{"compound": "parallel bilayer of InSe in AbbA AbbA stacking", "system": "biaxial strain ε = +2%, site order: bottom to top, uppercase = anion", "method": "r2SCAN+rVV10", "remark": "not checked against measurements", "ΔE_stack w.r.t. AbbA BccB [meV per unit cell]": 95.75, "vertical separation between the closest atomic planes of neighboring layers [Å]": 3.902}
{"compound": "parallel bilayer of GaSe-type AlTe on InSe midway between AbbA BccB and AbbA CaaC stacking", "system": "stacking written from the bottom layer up, anion sites capitalized, lattice mismatch fully accommodated by strain", "method": "r2SCAN+rVV10", "remark": "not checked against measurements", "ΔE_stack w.r.t. AbbA BccB [meV per unit cell]": 18.35, "vertical separation between the closest atomic planes of neighboring layers [Å]": 3.490, "electrostatic potential of the top vacuum region relative to the bottom one [mV]": 99.3}